Calculated properties

- CsAcMnSe3 in Cmcm: r2SCAN+rVV10 energy separation to the next valence band of the same spin 0.00 eV
- GdFeON in Pca21: DFT-r2SCAN calculated minimum direct energy gap 1.36 eV